Computed values

| crystal | space group | system | method | remark | result |
|---|---|---|---|---|---|
| Ag3Li4 | I4/mmm, No. 139 | - | PBEsol | doubtful: it relaxed to a cell whose proportions differ from the given one's by over 8% | density of states within about 0.4 eV of the Fermi level 0.317 states/eV per atom |
| Y5NiPb3 | P63/mcm | neutral Pb vacancy, 36-atom cell | SG4 | - | density of states within about 0.4 eV of the Fermi level 0.813 states/eV per atom |
| NbHf2C3 | P-3m1, No. 164 | neutral Nb antisite on the Hf site (Nb_Hf), 24 atoms per supercell | PBEsol | - | density of states within about 0.4 eV of the Fermi level 0.262 states/eV per atom |
| PtCoWTi | Pmmm, No. 47 | substitutional Ir on the Pt site (Ir_Pt), 1/8 substitution | PBEsol | - | density of states within about 0.4 eV of the Fermi level 0.895 states/eV per atom |
| Ni5Ir4 | I4/mmm, No. 139 | - | MS1 | - | density of states within about 0.4 eV of the Fermi level 1.330 states/eV per atom |
| Cr3Se8 | R-3, No. 148 | neutral missing Cr atom (v_Cr), 33 atoms per supercell | r2SCAN | - | density of states within about 0.4 eV of the Fermi level 0.179 states/eV per atom; spin polarisation near the Fermi level 10.63 %; net spin moment of the cell 23.94 μB; largest spin moment on one atom 3.157 μB |
| CuLa2Si2 | C2/m, No. 12 | - | AM05 | - | density of states within about 0.4 eV of the Fermi level 0.643 states/eV per atom |
| Nb2TiSb | P42/mmc, No. 131 | substitutional In on the Sb site (In_Sb), 1/8 substitution | HSE06 | - | density of states within about 0.4 eV of the Fermi level 0.823 states/eV per atom |